According to WC, SrPbBaBN3 [I4/mmm] (remark: doubtful: the gap is so narrow that the bands may be crossed or inverted) has a calculated band gap of 0.1 eV.